Calculated properties

When BInN$_{2}$ [No. 160] is calculated with hybrid DFT (HSE06), the calculated E$_{gap}$ is 1.91 eV.
We ran PBE+D3(BJ) on NbS$_{8}$Ta$_{3}$ [No. 25] ((010) in-plane biaxial strain of -0.5%) and found that its V/N is 18.2 Å³/atom.
When HgPBr [Cm] is calculated with PBE+D3(BJ), the unit-cell edge length a is 7.627 Å, the lattice parameter b is 4.381 Å, the c lattice constant is 5.739 Å, the D$_{calc}$ is 6.040 g/cm³, the average nearest-neighbor distance is 2.387 Å and the angle between the a and c axes of the conventional cell is 116.7 degrees.
When Al$_{8}$Pt$_{3}$Ti [No. 21] is calculated with SCAN, the near-Fermi-level density of states (DOS, window half-width ≈ 0.4 eV) is 0.450 states/eV per atom.